Computed values

Q: What does r2SCAN+rVV10 give for monoclinic C15H20N4 (C2/m)?
A: The effective mass of electrons is 17.00 m_0.

Task: estimate the r2SCAN result for monoclinic Cu5Si2Se7 (C2).
Answer: bare plasma frequency ωpl 1.77 eV, root-mean-square Fermi velocity 2.32 ×10⁵ m/s, ρλ 40.0 ×10⁻¹⁶ Ω m², ωp,min 1.38 eV, plasma frequency along the direction where it is highest 2.02 eV and ρλ along the most favorable axis 30.7 ×10⁻¹⁶ Ω m²

Task: estimate the r2SCAN result for Y3Mg3Pd2Ag (P-62m).
Answer: real relative permittivity (n² − k²) at 633 nm -9.7 and imaginary part of the dielectric function at 633 nm 17

Q: What does r2SCAN+U+rVV10 give for monoclinic C2H10MoN2O10S2 (C2/c)?
A: The hydrostatic pressure coefficient of the energy gap is -26.5 meV/GPa, the calculated volumetric deformation potential of the energy gap is 0.75 eV, the calculated direct band gap deformation potential ∂Eg,dir/∂ln V is 0.71 eV and the bulk modulus −V(∂P/∂V) is 28.2 GPa.

Q: What does r2SCAN give for orthorhombic SrAu2Sb (Cmcm)?
A: The bare plasma frequency ωpl is 3.84 eV, the root-mean-square Fermi velocity is 5.58 ×10⁵ m/s, the ρλ is 19.7 ×10⁻¹⁶ Ω m², the ωp,min is 3.12 eV, the plasma frequency along the direction where it is highest is 4.16 eV and the ρλ along the most favorable axis is 16.3 ×10⁻¹⁶ Ω m².

Q: What does r2SCAN give for SrCaAg (Pnma)?
A: The average volume of strontium atoms by Bader partitioning is 25.5 Å³, the average volume of calcium atoms by Bader partitioning is 19.8 Å³ and the average volume of silver atoms by Bader partitioning is 56.5 Å³.

Q: What does r2SCAN+rVV10 give for CaPb2US6 (P21/c)?
A: The mean atoms-in-molecules (AIM) charge on Ca is 1.52 e, the mean atoms-in-molecules (AIM) charge on Pb is 1.14 e, the mean atoms-in-molecules (AIM) charge on U is 2.20 e and the mean atoms-in-molecules (AIM) charge on S is -1.00 e.

Task: estimate the r2SCAN result for ScTiIrO6 (P-31c).
Answer: shortest Ir–O distance 1.96 Å, shortest Ti–O distance 1.96 Å and shortest Sc–O distance 2.13 Å